Computed values

1. C2ZnN2Se2 [No. 12], under 0.5 GPa pressure: HSE06+D3 calculated smallest direct gap 3.018 eV